Computed values

According to RPBE at r2SCAN's lattice, a native oxygen interstitial in monoclinic ZrO2 (P2_1/c) (charge -2, C1 symmetry) has an average O–Zr bond length (2 bonds of the defect O, 72-site supercell, single k-point) of 2.122 Å.